First-principles data

According to MACE-MPA-0 (machine-learned potential), Cs2WO4 (space group I-42m) has an isotropic shear modulus μ (Hill approximation) of 2.56 GPa, a modulus of elasticity (Hill average) of 7.14 GPa, an elastic stiffness c11 of 18.26 GPa, an elastic stiffness c12 of 9.77 GPa, an elastic stiffness c13 of 8.91 GPa and an elastic stiffness c33 of 11.79 GPa.
At the rev-vdW-DF2 level, ordered AlP₀.₂₅As₀.₂₅Sb₀.₅ (space group No. 160) shows a heat of formation of -0.31 eV atom⁻¹.
At the PBEsol+SOC level, ordered Mo₀.₅W₁.₅Nb (space group No. 123) shows a density of states within about 0.2 eV of the Fermi energy of 0.425 states/eV per atom.
According to r2SCAN+D3(BJ)-ATM, NaAg3ZrSe4 (space group P-43m) (-1% biaxial strain in the (111) plane) has a ⟨ε_∞⟩ of 5.255 and a directionally averaged long-wavelength refractive index of 2.292.